Formula, Case, Theory, Remark, Result
free-standing (101) slab of tetragonal (P42/nmc) Hf0.5Zr0.5O2 with 6 cation layers, "indexed on a 3.6 × 3.6 × 5.2 Å cell, Hf and Zr in alternate planes, bare, doped with 1 Ta for Hf and 1 N for O per 45 Å² cell, dopants in the second cation layer", one-shot HSE06 on r2SCAN+rVV10 orbitals and geometries, not checked against measurements; the doped film is only metastable, doping energy with monoclinic TaON as Ta reservoir and monoclinic HfO2 as product phase 0.104 eV per Ta
"slab model of the orthorhombic Pca21 ZrO2 (001) surface (free-standing, 6 cation layers)", "polar axis c, 1×2 cell, 2 OH⁻ on the positive face and 2 H⁺ on the negative face, co-doped with 1 Ta for Zr and 1 N for O per 53 Å² cell, dopants in the outermost cation layer at the negative face", r2SCAN+rVV10, not checked against measurements, doping energy with monoclinic TaON as Ta reservoir and monoclinic ZrO2 as product phase -0.544 eV per Ta